Simulation summary

When the (010) surface plane of AgOF (No. 12) (9.6 Å thick) is calculated with DFT (LDA), the electron affinity is 5.73 eV.

We ran EAM (force field) on AuPd2Fe (No. 123) and found that its shear modulus (Hill average) is 44.45 GPa, its Young's modulus (Hill average) is 122.8 GPa, its elastic constant C11 is 250.8 GPa, its elastic constant C12 is 127.4 GPa, its elastic constant C13 is 159.6 GPa and its elastic constant C33 is 180.3 GPa.

We ran DFT-r2SCAN on the (101) surface plane of GaTi5Sb2 (No. 140) (9.2 Å thick) and found that its surface energy is 1.64 J/m².

We ran DFT-r2SCAN on a neutral vacancy on the W sublattice (site 1 of 2) in NbW2TiO8 (No. 47) (36 atoms/cell) and found that its density of states within about 0.4 eV of the Fermi level is 0.368 states/eV per atom.

When the (100) surface plane of Sn2Pb3S4Se (No. 107) (4.2 Å thick) is calculated with HISS+SOC, the ionization potential is 5.37 eV.

When the (100) surface plane of ZrYGe (No. 129) (12.4 Å thick) is calculated with DFT-HSE06, the work function is 3.52 eV.

When CsRbCd2P2 (P-3m1) is calculated with DFT-HSE06, the calculated widest gap near the Fermi level is 0.953 eV and the calculated gap between filled and empty levels is 0.953 eV.

We ran r²SCAN+D3(BJ) on TiPt3SSe7 (Cm) and found that its lattice constant a is 23.36 Å, its lattice constant b is 3.651 Å and its lattice constant c is 6.242 Å.

When Al2AgAu2Sr (No. 164) is calculated with DFT-PBEsol, the bulk modulus is 75 GPa.

When Au at the Cu position in CuNiMg2 (No. 225) (on 1 of 8 sublattice sites) is calculated with LAK (remark: doubtful: it includes the strain energy of another functional's geometry), the substitution energy is -0.85 eV.

When a neutral Co vacancy (next to 12 Co, 3 Mo and 1 Ta) in Ta2MoCo8Ni (P3m1) (36-atom cell, from the pure elements) is calculated with r²SCAN+rVV10, the formation energy is 2.48 eV.

We ran DFT-PBEsol on Pb at the Ge position in Sc2GeSe4 (No. 141) (on 1 of 4 sublattice sites) and found that its substitution energy is -0.36 eV.